Simulation summary

According to LDA, As<sub>8</sub>Te<sub>3</sub> (space group R-3m) (pressure: 1 GPa) has a theoretical band gap of 0.00 eV.

According to OFR2, V<sub>6</sub>N (space group P-31m) (same cell size and shape as Mn<sub>6</sub>N) has a theoretical band gap of 0.00 eV.

At the HSE03 level, TaPt3Se8 (space group C2/m) (+0.8% uniaxial strain along [001]) shows a theoretical band gap of 0.00 eV.

At the PBEsol0 level, InGeTe<sub>3</sub> (space group R-3) shows a theoretical band gap of 1.81 eV.

At the HSE06+D3(BJ) level, HfNbPtS<sub>6</sub> (space group P3m1) shows a theoretical band gap of 0.00 eV.

At the LDA level, Mg<sub>2</sub>Zn<sub>2</sub>S<sub>3</sub>Se (space group R3m) shows a theoretical band gap of 1.83 eV.

At the PBEsol level, PbZnSeTe (space group P2/m) shows a theoretical band gap of 0.00 eV.

According to HSE06, α-SnSe (space group Pnma) has a theoretical band gap of 1.12 eV. In the lab, it shows a band gap of 0.9 eV (Pnma, indirect).

At the N12-SX level, HgSnSeTe (space group P6<sub>3</sub>mc) shows a theoretical band gap of 0.64 eV.

According to r²SCAN+rVV10, Cr<sub>3</sub>Nb<sub>7</sub> (space group C2/m) has a theoretical band gap of 0.00 eV.

According to r2SCAN, antiperovskite Ni<sub>3</sub>GaC has a theoretical band gap of 0.00 eV.

At the LDA level, ScV2Ga4 (space group I4/mmm) (at 8 GPa) shows a theoretical band gap of 0.00 eV.

At the HISS level, C<sub>4</sub>H<sub>10</sub>N<sub>2</sub>O<sub>4</sub> (space group Pccn) (+2% biaxial strain parallel to (010)) shows a theoretical band gap of 7.92 eV.

According to GW (G₀W₀@PBEsol), Pd<sub>2</sub>Si (space group Fm-3m) has a theoretical band gap of 0.00 eV. Measurements on Pd2Si (P-62m) find a band gap of 0 eV (a metal, no gap).

At the HSE06+D3(BJ) level, VPtSe3Te (space group Cm) (+2% biaxial strain in the (100) plane) shows a theoretical band gap of 0.00 eV.

At the HSE06 level, Ag2CdSnSTe3 (space group Cc) shows a theoretical band gap of 0.62 eV.